| formula | space group | system | measured | theory | remark | energy of formation [eV/atom] |
|---|---|---|---|---|---|---|
| Li2Si3Zn | P3m1, No. 156 | - | - | DFT (PBEsol) | doubtful: it includes the strain energy of another functional's geometry | -0.1 |
| AgNaSc2Se2Te2 | P4/mmm, No. 123 | - | - | MS2 | doubtful: it includes the strain energy of another functional's geometry | -1.1 |
| TlSe (thallium monoselenide) | I4/mcm, No. 140 | - | formation enthalpy = -0.316 eV/atom (α, 298.15 K, electrochemical cell) | SCAN | doubtful: it includes the strain energy of another functional's geometry | -0.3 |
| AlGaHf5N2Zr | Cm, No. 8 | - | - | DFT (PBEsol) | - | -1.1 |
| BaCdFSb | P4/nmm, No. 129 | - | - | PET-MAD-S 1.6 (machine-learned potential) | - | -2.0 |
| ordered PbS0.6Se0.4 | R-3m, No. 166 | - | - | PET-OMat-S (machine-learned potential) | - | -0.6 |
| NiRuSi4 | R-3m, No. 166 | - | - | MACE-MPA-0 (machine-learned potential) | - | -0.3 |
| Cs4H4O16SSe3 | P1, No. 1 | - | - | SevenNet-0 (machine-learned potential) | - | -1.3 |
| HfS6Sn2 | C2/m, No. 12 | free-standing 2D crystal, 1L | - | PBE+D3(BJ) | - | -0.8 |
| ordered SnS1.5Te0.5 | Pmc2_1, No. 26 | - | - | DFT-LDA | - | -0.5 |
| Sn2Ge6Se7S | Cm | - | - | rev-vdW-DF2 | - | -0.3 |
| GeO8TiZr2 | Pmmm, No. 47 | - | - | DFT (PBE) | - | -2.8 |